[r2SCAN] Rb4Ga4Ge19 (P-43n), (111) surface (remark: may be polar): surface energy per unit area = 0.8 J/m2
[r2SCAN] full-Heusler AlTaFe₂: calculated energy band gap = 0.7 eV
[HSE06] VS (vanadium monosulfide) (Pmmn, orthorhombic): calculated smallest direct gap = 2.42 eV
[HSE06] alpha-germanium telluride (R3m, rhombohedral), temperature: 300: maximum directional lattice thermal conductivity κ_lat at T = 300 K (BTE with HSE06 force constants) = 4.98 W/m·K, direction-averaged LTC in the isotopically pure limit at 300 K (phonon BTE at the HSE06 level) = 4.35 W/m·K, fraction of the scattering of heat-carrying phonons arising from four-phonon (4ph) processes in an HSE06 Boltzmann transport calculation at 300 K = 14.1 %, phonon MFP at 50% of cumulative κL at 300 K from the HSE06 Boltzmann transport equation = 17.8 nm, lattice thermal conductivity along the a axis at 300 K from the Boltzmann transport equation with HSE06 = 4.98 W/m·K, b-axis lattice thermal conductivity at 300 K (HSE06, phonon BTE) = 4.98 W/m·K; vs measured: thermal conductivity 8 W/(m K) (rhombohedral, 300 K, total, p-type with high carrier concentration)
[HSE06] CaCo2MnO6 (Cm): calculated energy band gap = 3.9 eV
[r2SCAN+D4] WTe₂O₇ (Pmn2₁, orthorhombic): bulk modulus K = 29 GPa
[r2SCAN] YGd₂H₃O₃ (Imm2, orthorhombic), temperature: 300: relative weight of four-phonon processes in the scattering of heat-conducting phonons at 300 K (r2SCAN Boltzmann transport) = 3.9 %, cutoff MFP giving half of the total lattice thermal conductivity at 300 K by the BTE with the r2SCAN meta-GGA = 175.2 nm
[r2SCAN+rVV10] AlLiGe₅ (C2, monoclinic): mass density = 4.29 g/cm³, formation energy ΔEcp relative to the most competing phases = 100 meV atom⁻¹, cohesive energy = 3.72 eV/atom